TlBiTe2 [R-3m], (10-11) surface, ending in half a plane of Tl over Te, from the bulk band edges by DFT-HSE06 => VBM depth below vacuum 4.67 eV
InGaZnO4 [P2/m], vacancy of In next to interstitial H, an ordered alloy by DFT-HSE06 (remark: v_In–H_i(+2) can rearrange into a lower defect; the host may rearrange around v_In–H_i(+2); the host may rearrange around v_In(0)) => E$_{b}$ for V$_{\mathrm{In}}^{×}$ + H$_{\mathrm{i}}^{•}$ + h⁺ ⇌ (V$_{\mathrm{In}}$-H$_{\mathrm{i}}$)$^{••}$ (energy released on pairing) 1.79 eV
ZnInPS [R3m, No. 160], S-site vacancy (V$_{\mathrm{S}}$), under the most favorable growth conditions for the defect by r²SCAN with HSE06 band edges (remark: further charges may be stable) => E$_{form}$ at the VBM (q = +2) 0.04 eV, E$_{form}$ at the VBM (q = +1) 0.79 eV, E$_{form}$ at the VBM (q = 0) 1.26 eV, E$_{form}$ at the VBM (q = -1) 3.02 eV, E$_{form}$ at the VBM (q = -2) 4.88 eV
ordered In$_{0.75}$Al$_{0.25}$Sb [P$\bar{4}$3m, No. 215], neutral Al-site vacancy (V$_{\mathrm{Al}}$), Al-rich conditions by r²SCAN+rVV10 => formation energy without structural relaxation 3.04 eV